Q: What does rev-vdW-DF2//r2SCAN+rVV10 give for AlMe2Cl adsorbed on bare amorphous InGaZnO4 (coverage 0.86 per nm², intact) (remark: not checked against measurements; one small patch, and a learned potential made the glass; counts from the monomer, though the vapour can be largely dimers; at best metastable, as a reacted form is lower in r2SCAN+rVV10)?
A: The adsorption energy (negative if bound) is -2.66 eV.